| crystal | symmetry | system | theory | remark | result |
|---|---|---|---|---|---|
| AuIn2 | Fm-3m | +1.5% uniaxial strain along [110] | HSE06 | - | DOS within ~0.2 eV of EF 0.308 states/eV per atom; average electron speed at the Fermi level 13.73 10⁵ m/s; strain energy per atom 0.995 meV atom⁻¹; uniaxial stress (tension positive) 0.717 GPa |
| C1 Si1 Ti3 | Pm-3m | - | SG4 | - | DOS within ~0.2 eV of EF 0.949 states/eV per atom; isotropic shear modulus μ (Hill approximation) 51.70 GPa; VRH-averaged elastic modulus E 141.2 GPa; c11 263.9 GPa; c12 130.4 GPa; c44 43.54 GPa |
| Gd2 Ge1 Mn2 Si5 | Amm2 | - | HSE06 | - | DOS within ~0.2 eV of EF 0.415 states/eV per atom; spin polarization near EF -46.81 %; maximum local spin moment 6.965 Bohr magnetons |
| zirconium nitride Zr3N2 | R-3m | +1.2% uniaxial strain along [1-100] | HSEsol | - | DOS within ~0.2 eV of EF 0.310 states/eV per atom; strain energy per atom 2.222 meV atom⁻¹; uniaxial stress (tension positive) 4.209 GPa |
| Ga1 In1 P1 Sb1 | R3m | +2.4% uniaxial strain along [0001] | r2SCAN+rVV10 | - | DOS within ~0.2 eV of EF 0.065 states/eV per atom; strain energy per atom 5.194 meV atom⁻¹; uniaxial stress (tension positive) 2.516 GPa |
| Cd5Ag intermetallic | P-6m2 | - | r2SCAN+rVV10 | doubtful | DOS within ~0.2 eV of EF 0.184 states/eV per atom |
| lutetium iridium boride LuIr3B2 | P6/mmm | - | PBEsol | - | DOS within ~0.2 eV of EF 0.308 states/eV per atom; intraband plasma frequency ωp (isotropic average) 4.481 eV; Drude ħω_p (ab-plane component) 3.090 eV; c-axis Drude plasma frequency 6.414 eV; ρ0λ averaged over transport directions 15.24 10⁻¹⁶ Ω m²; ρλ figure of merit for basal-plane transport 27.09 10⁻¹⁶ Ω m² |
| Li3BiSe4 | Cmmm | - | rev-vdW-DF2 | - | DOS within ~0.2 eV of EF 0.238 states/eV per atom |